* Cl-terminated Ge(111), reaction SiH4(g) + Cl* → SiH3* + HCl(g) (exchange with a surface group; the two bonds swap partners) at a surface Ge atom, in-plane supercell area 1.25 nm²: r2SCAN+rVV10 Si-Ge distance at the transition state (a bond that the reaction forms) 2.86 Å, H-Cl distance at the transition state (a bond that the reaction forms) 1.85 Å, Si-H distance at the transition state (a bond that the reaction breaks) 1.67 Å, Ge-Cl distance at the transition state (a bond that the reaction breaks) 3.24 Å, lower bound on the transition state's imaginary frequency 471 cm-1
* otherwise H-covered Ge(001)-2×1, reaction SiHCl3(g) → SiHCl2* + Cl* (dissociative adsorption; SiHCl2 goes to the Ge atom and Cl to the Si atom) at the two atoms of one dimer (bare Ge and bare Si), 2.56 nm² cell: r2SCAN+rVV10 Si-Ge distance at the transition state (a bond that the reaction forms) 3.01 Å, Cl-Si distance at the transition state (a bond that the reaction forms) 2.41 Å, Si-Cl distance at the transition state (a bond that the reaction breaks) 2.17 Å, lower bound on the transition state's imaginary frequency 89 cm-1